Computed values

According to r2SCAN meta-GGA, W in Im-3m (in shear on (110) along [1-11], other stresses relaxed) has a change in volume when sheared to 1.4% strain of 0.0 %, a change in volume when sheared to 3.5% strain of 0.0 %, a change in volume when sheared to 7% strain of 0.2 %, a change in volume when sheared to 10.5% strain of 0.5 %, a change in volume when sheared to 14% strain of 0.8 % and a change in volume when sheared to 17.5% strain of 1.2 %.

At the r2SCAN meta-GGA level, molybdenum in #229 (strained along the (110) plane normal, no lateral cell relaxation) shows a volumetric strain at a tensile strain of 18% of 18.0 %.

At the r2SCAN meta-GGA level, an ordered substitutional alloy with Sc occupying 1/2 of the Ga sites in gallium mononitride in #186 (wurtzite phase, neutral P3m1 GaScN$_{2}$ cell with complete (0001) layers of Sc, sheared on the (10$\bar{1}$0) plane in the [$\bar{1}$2$\bar{1}$0] direction, remaining stresses relaxed to zero) shows a change in volume when sheared to 1.4% strain of 0.0 %, a change in volume when sheared to 3.5% strain of 0.0 %, a change in volume when sheared to 7% strain of -0.2 %, a change in volume when sheared to 10.5% strain of -0.4 %, a change in volume when sheared to 14% strain of -0.8 % and a change in volume when sheared to 17.5% strain of -1.5 %.

According to r2SCAN meta-GGA, Al in Fm-3m (in tension along [110], other stresses relaxed) has a volumetric strain at a tensile strain of 1% of 0.4 %, a volumetric strain at a tensile strain of 2.5% of 1.1 %, a volumetric strain at a tensile strain of 5% of 2.2 %, a volumetric strain at a tensile strain of 7.5% of 3.1 %, a volumetric strain at a tensile strain of 10% of 3.9 % and a volumetric strain at a tensile strain of 12.5% of 4.5 %.